crystal  symmetry  system  method  remark  result
MgSc₂SnO₆  -  (101̄0) thin film, about 9 Å thick (on the ordered crystal's own axes)  r2SCAN  -  conduction band minimum below the vacuum level 3.8 eV
Bi₂S₃O₁₂  C2/c, monoclinic  H substitutional on O (site 1 of 6), 1 in 24  PBEsol  -  total spin magnetic moment of the cell 1 μ_B; maximum local spin moment 0.263 μ_B
Ti₂Mo₂Ru  I4/mmm, tetragonal  (110) face, 8.7 Å film  WC  doubtful: it includes the strain energy of another functional's geometry  surface energy 2.7 J/m^2
stannite Cu₂HgGeTe₄  -  -  WC  -  volume per atom 29 Å³/atom
AuCu₂In  I4̄m2, tetragonal  Pt substitutional on Au, 1 in 9  PET-OMat-S (machine-learned potential)  -  ΔE_sub -0.6 eV
zinc-blende ZnS  F4̄3m, cubic  Re substitutional on Zn, 25% Re  TPSS  doubtful: the moment doesn't fit the electron count, so bands are partly filled on this k-mesh  total spin magnetic moment of the cell 0.770 μ_B; maximum local spin moment 0.300 μ_B
SrNiSi₂  R3m, rhombohedral  (112̄0) face, 7.8 Å film  PBEsol  -  workfunction 3.5 eV
Mg₅P₈  C2/m, monoclinic  -  r2SCAN  -  a-axis length 6.419 Å; lattice constant b 11.11 Å; cell parameter along the c axis 7.028 Å
HfAuAl  P31m, trigonal  neutral Hf vacancy, 27-atom cell, from the pure elements  PBEsol  -  E_form 2.6 eV
KNbO₃ (potassium metaniobate)  Pm, monoclinic  Zr substitutional on K, 1 in 6  HSE12  doubtful  total spin magnetic moment of the cell 0.000 μ_B; maximum local spin moment 0.000 μ_B
Co₅Pd  P3̄m1, trigonal  (101̄0) face, 13.1 Å film  PBEsol  -  calculated band-gap energy 0.0 eV
MgTiTa  P4/nmm, tetragonal  W substitutional on Ta, 1 in 8  r2SCAN  -  D(E) averaged from about 0.4 eV below to about 0.4 eV above EF 0.878 states/eV per atom